Calculated properties

- rock-salt TiN [Fm-3m], Al on Ti's site: RPBE (remark: not checked against measurements) defect relaxation volume -1.8 Å3, dE_f/dε for biaxial strain in the (001) plane, tension positive 45 meV/%, strain derivative of the defect formation energy under uniaxial tension along [100] 18 meV/%
- NiSi₂ [Fm3̄m, No. 225], interstitial hydrogen: DFT-r2SCAN (remark: the real crystal may never be dilute in its defects; another form may be the real one) ΔV_rel, 192-site supercell -0.6 Å3, separation between the defect atom and its nearest Si neighbour 2.28 angstrom, Bader net charge of the hydrogen atom forming the defect -0.44 e
- wurtzite GaN [P63mc], interstitial Ni, in its lowest form at each charge: DFT-r2SCAN (remark: not checked against measurements) relaxation volume of the defect with charge +2, electron chemical potential at the VBM 10.5 Å3, trace of the relaxation volume tensor for q = +2, EF at the CBM 22.0 Å3, linear strain dependence of the formation energy under in-plane biaxial tension on (001), defect charge +2, Fermi level pinned at the valence band edge -293 meV/%, ∂E_form/∂ε for [100] uniaxial loading with free lateral relaxation, tensile strain positive, charge +2, Fermi energy at the VBM -99 meV/%
- rutile GeO₂, arsenic replacing germanium next to interstitial hydrogen, ground-state configuration in each charge state: DFT-HSE06 (remark: not checked against measurements) relaxation volume ΔV_rel of the 0 charge state 12.8 Å3, strain derivative of the formation energy in charge state 0 under tensile biaxial strain in the (001) plane -223 meV/%, rate of change of the formation energy with uniaxial-stress tensile strain along [100], q = 0, lowest value over orientations -94 meV/%, rate of change of the formation energy with uniaxial-stress tensile strain along [100], q = 0, highest value over orientations -29 meV/%
- C [Fd-3m], interstitial Fe, in the lowest form on its migration path: DFT-PBEsol (remark: a rival form or path lies close; the same calculation in r2SCAN missed its lab check) relaxation volume ΔV_rel of the 0 charge state 15.1 Å3
- Si, indium at a substitutional site next to a native silicon interstitial, ground-state configuration in each charge state: DFT-r2SCAN relaxation volume ΔV_rel of the 0 charge state 19.9 Å3, lowest (most negative or least positive) strain derivative of the formation energy among defect orientations, (001) biaxial tension, q = 0 -157 meV/%, maximum dE_f/dε over defect orientations for biaxial tensile strain in the (001) plane, charge state 0 -144 meV/%, rate of change of the formation energy with uniaxial-stress tensile strain along [110], q = 0, lowest value over orientations -99 meV/%, rate of change of the formation energy with uniaxial-stress tensile strain along [110], q = 0, highest value over orientations -43 meV/%
- CuAl₂ [I4/mcm, No. 140], interstitial phosphorus: DFT-r2SCAN ΔV_rel, 192-site supercell 24.5 Å3, separation between the defect atom and its nearest Al neighbour 2.30 angstrom
- 4H-SiC, fluorine replacing carbon next to phosphorus replacing silicon, ground-state configuration in each charge state: DFT-HSE06 (remark: not checked against measurements) relaxation volume of the defect with charge +1, electron chemical potential at the VBM 5.6 Å3, trace of the relaxation volume tensor for q = +1, EF at the CBM 5.9 Å3, linear strain dependence of the formation energy under in-plane biaxial tension on (001), defect charge +1, Fermi level pinned at the valence band edge -212 meV/%, strain sensitivity of the defect formation energy under [100] uniaxial tensile stress, signed minimum over orientations (q = +1, Fermi level at VBM) -113 meV/%, formation energy change per unit tensile strain under [100] uniaxial stress, highest value over orientations, q = +1, EF at the valence band maximum -62 meV/%
- polar orthorhombic HfO₂ [Pca2₁, No. 29], nitrogen replacing oxygen next to silicon replacing hafnium, ground-state configuration in each charge state: DFT-r2SCAN (remark: not checked against measurements) relaxation volume of the defect with charge +1, electron chemical potential at the VBM 2.1 Å3, trace of the relaxation volume tensor for q = +1, EF at the CBM 3.8 Å3, linear strain dependence of the formation energy under in-plane biaxial tension on (001), defect charge +1, Fermi level pinned at the valence band edge 18 meV/%, ∂E_form/∂ε for [100] uniaxial loading with free lateral relaxation, tensile strain positive, charge +1, Fermi energy at the VBM -17 meV/%
- HfSiO₄ [I4₁/amd, No. 141], phosphorus replacing silicon next to an oxygen vacancy, ground-state configuration in each charge state: DFT-HSE06 (remark: not checked against measurements) relaxation volume of the defect with charge -3, electron chemical potential at the VBM 9.4 Å3, trace of the relaxation volume tensor for q = -3, EF at the CBM -2.4 Å3, linear strain dependence of the formation energy under in-plane biaxial tension on (001), defect charge -3, Fermi level pinned at the valence band edge -202 meV/%, strain sensitivity of the defect formation energy under [100] uniaxial tensile stress, signed minimum over orientations (q = -3, Fermi level at VBM) -127 meV/%, formation energy change per unit tensile strain under [100] uniaxial stress, highest value over orientations, q = -3, EF at the valence band maximum -65 meV/%
- Ag [Fm3̄m, No. 225], tungsten at a substitutional site: DFT-r2SCAN (remark: it's magnetic in only some functionals) ΔV_rel, 216-site supercell -0.1 Å3, separation between the defect atom and its nearest Ag neighbour 2.89 angstrom, Bader net charge of the tungsten atom forming the defect 0.59 e, W defect site moment along the supercell's total magnetic moment 2.20 Bohr magnetons
- wurtzite AlN [P63mc], Hg on Al's site, in its lowest form at each charge: DFT-HSE06 (remark: not checked against measurements) relaxation volume of the defect with charge +1, electron chemical potential at the VBM 11.2 Å3, trace of the relaxation volume tensor for q = +1, EF at the CBM 18.2 Å3, linear strain dependence of the formation energy under in-plane biaxial tension on (001), defect charge +1, Fermi level pinned at the valence band edge -133 meV/%, strain sensitivity of the defect formation energy under [100] uniaxial tensile stress, signed minimum over orientations (q = +1, Fermi level at VBM) -95 meV/%, formation energy change per unit tensile strain under [100] uniaxial stress, highest value over orientations, q = +1, EF at the valence band maximum -23 meV/%
- Al, antimony at a substitutional site: DFT-PBEsol (remark: this method missed its lab check) defect relaxation volume 12.4 Å3, dE_f/dε for biaxial strain in the (111) plane, tension positive -71 meV/%, strain derivative of the defect formation energy under uniaxial tension along [100] -19 meV/%
- B2 NiAl, silicon replacing aluminum: DFT-PBEsol (remark: not checked against measurements) defect relaxation volume -2.0 Å3, dE_f/dε for biaxial strain in the (001) plane, tension positive 15 meV/%, strain derivative of the defect formation energy under uniaxial tension along [100] 5 meV/%
- InGaZnO₄ [P2/m, No. 10], oxygen vacancy next to interstitial hydrogen, ordered cation sublattice, most stable configuration taken separately for each charge state: DD-r2SCAN (remark: not checked against measurements) relaxation volume of the defect with charge +1, electron chemical potential at the VBM 0.4 Å3, trace of the relaxation volume tensor for q = +1, EF at the CBM 4.1 Å3, linear strain dependence of the formation energy under in-plane biaxial tension on (001), defect charge +1, Fermi level pinned at the valence band edge 84 meV/%, ∂E_form/∂ε for [100] uniaxial loading with free lateral relaxation, tensile strain positive, charge +1, Fermi energy at the VBM 9 meV/%
- RuAl [Pm3̄m, No. 221], nitrogen trapped by the ruthenium vacancy, N adjacent to 2 Al and 3 Ru: DFT-r2SCAN (remark: rough, from a coarse k-mesh) defect relaxation volume 5.5 Å3
- c-BN, native boron interstitial, ground-state configuration in each charge state: DFT-HSE06 (remark: not checked against measurements) relaxation volume ΔV_rel of the 0 charge state 12.3 Å3, lowest (most negative or least positive) strain derivative of the formation energy among defect orientations, (001) biaxial tension, q = 0 -578 meV/%, maximum dE_f/dε over defect orientations for biaxial tensile strain in the (001) plane, charge state 0 -297 meV/%, rate of change of the formation energy with uniaxial-stress tensile strain along [110], q = 0, lowest value over orientations -292 meV/%, rate of change of the formation energy with uniaxial-stress tensile strain along [110], q = 0, highest value over orientations -106 meV/%
- quartz (SiO₂) [P3₂21, No. 154], interstitial platinum, most stable configuration on the diffusion path: DFT-r2SCAN (remark: a rival form or path lies close; not checked against measurements) relaxation volume ΔV_rel of the 0 charge state 23.9 Å3
- hexagonal La₂O₃, aluminum replacing lanthanum next to interstitial hydrogen, ground-state configuration in each charge state: DFT-HSE06 (remark: not checked against measurements) relaxation volume of the defect with charge +1, electron chemical potential at the VBM -0.7 Å3, trace of the relaxation volume tensor for q = +1, EF at the CBM 0.1 Å3, linear strain dependence of the formation energy under in-plane biaxial tension on (001), defect charge +1, Fermi level pinned at the valence band edge 203 meV/%, strain sensitivity of the defect formation energy under [100] uniaxial tensile stress, signed minimum over orientations (q = +1, Fermi level at VBM) -3 meV/%, formation energy change per unit tensile strain under [100] uniaxial stress, highest value over orientations, q = +1, EF at the valence band maximum 55 meV/%
- Al2Ca [Fd-3m], interstitial Al, Al-Al dumbbell on Al's site, lowest such form found: DFT-r2SCAN ΔV_rel, 96-site supercell 33.9 Å3
- Pd [Fm-3m], interstitial H, another low site, H next to 6 Pd, 1.96 Å from the nearest ideal Pd site: DFT-r2SCAN (remark: run without spin, though r2SCAN would give the crystal moments; rough, from a coarse k-mesh) defect relaxation volume 2.5 Å3
- Nb [Im-3m], interstitial C, most stable site, C next to 6 Nb: DFT-r2SCAN (remark: rough, from a coarse k-mesh) defect relaxation volume 8.9 Å3
- C54 TiSi2 [Fddd], Ta on Ti's site next to a vacancy of Ti, in the lowest form on its migration path: DFT-r2SCAN (remark: a rival form or path lies close; not checked against measurements) defect relaxation volume -2.3 Å3
- Rh [Fm3̄m, No. 225], bound vacancy–carbon pair, C coordinated by 5 Rh: DFT-r2SCAN (remark: rough, from a coarse k-mesh) defect relaxation volume 2.3 Å3
- GaAs, interstitial titanium, ground-state configuration in each charge state: DD-r2SCAN relaxation volume of the defect with charge +1, electron chemical potential at the VBM 13.3 Å3, trace of the relaxation volume tensor for q = +1, EF at the CBM 31.5 Å3, linear strain dependence of the formation energy under in-plane biaxial tension on (001), defect charge +1, Fermi level pinned at the valence band edge -71 meV/%, ∂E_form/∂ε for [110] uniaxial loading with free lateral relaxation, tensile strain positive, charge +1, Fermi energy at the VBM -35 meV/%
- Mo₃Si [Pm3̄n, No. 223], interstitial oxygen, alternative low-energy configuration, O coordinated to 1 Si and 3 Mo, 1.25 Å from the closest Si site of the defect-free lattice: DFT-r2SCAN (remark: rough, from a coarse k-mesh) defect relaxation volume 9.5 Å3
- monoclinic ZrO₂, interstitial fluorine, ground-state configuration in each charge state: DFT-r2SCAN (remark: not checked against measurements) relaxation volume of the defect with charge -1, electron chemical potential at the VBM 3.8 Å3, trace of the relaxation volume tensor for q = -1, EF at the CBM 3.7 Å3, linear strain dependence of the formation energy under in-plane biaxial tension on (001), defect charge -1, Fermi level pinned at the valence band edge 8 meV/%, ∂E_form/∂ε for [100] uniaxial loading with free lateral relaxation, tensile strain positive, charge -1, Fermi energy at the VBM -15 meV/%
- β-Ga₂O₃, carbon replacing oxygen next to interstitial hydrogen, ground-state configuration in each charge state: DFT-HSE06 (remark: not checked against measurements) relaxation volume of the defect with charge -1, electron chemical potential at the VBM 8.4 Å3, trace of the relaxation volume tensor for q = -1, EF at the CBM 1.0 Å3, linear strain dependence of the formation energy under in-plane biaxial tension on (001), defect charge -1, Fermi level pinned at the valence band edge -116 meV/%, ∂E_form/∂ε for [100] uniaxial loading with free lateral relaxation, tensile strain positive, charge -1, Fermi energy at the VBM -39 meV/%
- fluorite-type CoSi2 [Fm-3m], P on Co's site: DFT-r2SCAN (remark: not checked against measurements) defect relaxation volume 6.5 Å3, dE_f/dε for biaxial strain in the (001) plane, tension positive -64 meV/%, strain derivative of the defect formation energy under uniaxial tension along [100] -20 meV/%
- Ge, interstitial antimony, most stable configuration on the diffusion path: DFT-HSE06 (remark: a rival form or path lies close; the same calculation in r2SCAN missed its lab check) relaxation volume of the defect with charge +1, electron chemical potential at the VBM 34.7 Å3, trace of the relaxation volume tensor for q = +1, EF at the CBM 42.8 Å3
- Ni, cobalt at a substitutional site: RPBE (remark: this method missed its lab check) defect relaxation volume 0.0 Å3, dE_f/dε for biaxial strain in the (111) plane, tension positive 0 meV/%, strain derivative of the defect formation energy under uniaxial tension along [100] 0 meV/%
- wurtzite BeO [P6₃mc, No. 186], oxygen vacancy, ground-state configuration in each charge state: DFT-HSE06 (remark: not checked against measurements) relaxation volume of the defect with charge +2, electron chemical potential at the VBM 5.6 Å3, trace of the relaxation volume tensor for q = +2, EF at the CBM 21.6 Å3, linear strain dependence of the formation energy under in-plane biaxial tension on (001), defect charge +2, Fermi level pinned at the valence band edge -49 meV/%, ∂E_form/∂ε for [100] uniaxial loading with free lateral relaxation, tensile strain positive, charge +2, Fermi energy at the VBM -18 meV/%